Simulation summary

crystal & symmetry & method & remark & mixing enthalpy with respect to P$\bar{1}$ LiS and P$\bar{1}$ LiTe [meV/atom] \\
\hline
monoclinic ordered LiTe$_{0.5}$S$_{0.5}$ & Cm & r2SCAN meta-GGA & doubtful: the cell and its end members may not have kept one structure & 37.80 \\